Crystal & Space group & Theory & Average electron effective mass [mₑ] \\
\hline
Mg₃CdCl₈ & R3̄m, No. 166 & r2SCAN+rVV10 & 0.50 \\
B4TeO8 & C2/c & r2SCAN & 3.80 \\
InBrCl₄ & C2/c, No. 15 & r2SCAN+rVV10 & 6.50 \\
BeInPO₄ & Pna2₁, No. 33 & r2SCAN & 0.89 \\
Tl₃La₂NdSe₆ & C2/m, No. 12 & r2SCAN+rVV10 & 1.00 \\
C₅H₂Br₂S₃ & P2₁/c, No. 14 & r2SCAN+rVV10 & 2.30 \\
PbGa₂UCl₈ & P2/m, No. 10 & r2SCAN+rVV10 & 21.00 \\
Bi(SO₃)F & P2₁/m, No. 11 & r2SCAN & 0.91 \\
CsHgRuBr₆ & C2, No. 5 & r2SCAN+rVV10 & 21.00 \\
barium chromate & P2₁/c, No. 14 & r2SCAN & 8.20 \\
LuRhO₃ & Pnma, No. 62 & r2SCAN & 3.20 \\
C₁₂H₁₀N₂O₅ & P1̄, No. 2 & r2SCAN+rVV10 & 34.00 \\
nickel manganite & Fdd2, No. 43 & r2SCAN+U & 1.40 \\
LaBiO₂Br₂ & P4mm, No. 99 & r2SCAN+rVV10 & 0.30 \\
LaAg(SeO₄)₂ & P1̄, No. 2 & r2SCAN & 0.52 \\
zirconium tungsten molybdate & P3m1, No. 156 & r2SCAN+rVV10 & 1.00 \\
HgGeS3 & P-1 & r2SCAN+rVV10 & 0.81 \\
barite-type barium tetrafluoroberyllate & - & r2SCAN & 0.55 \\
C₁₄H₁₂Cl₆Si₂ & P1̄, No. 2 & r2SCAN+rVV10 & 2.90 \\
Sr₆Ta₂O₁₁ & P1, No. 1 & r2SCAN & 0.73 \\
HgZnS₂ & P4̄m2, No. 115 & r2SCAN & 0.12 \\
BaBeO₂ & P3₁21, No. 152 & r2SCAN & 2.40 \\
ThH2Cl2 & R-3m & r2SCAN+rVV10 & 2.10 \\
C₇H₄Ag₂O₆S & C2/c, No. 15 & r2SCAN+rVV10 & 3.90 \\
Sr2NiRhO6 & Fm-3m & r2SCAN+U & 4.10 \\
RbTl2HCl4 & Fmm2 & r2SCAN+rVV10 & 0.49 \\
SrCaHf₂O₆ & Pmc2₁, No. 26 & r2SCAN & 0.86 \\
C₂₄H₃₀N₂O₆ & P1, No. 1 & r2SCAN+rVV10 & 7.90 \\
MgSb2Se4 & C2/m & r2SCAN+rVV10 & 0.19 \\
Hg₃ZrS₂Cl₆ & P2₁/c, No. 14 & r2SCAN+rVV10 & 1.30 \\
C₈H₈N₂S & P1̄, No. 2 & r2SCAN+rVV10 & 2.70 \\
MgHgCd₂Se₄ & I4̄2m, No. 121 & r2SCAN+rVV10 & 0.12 \\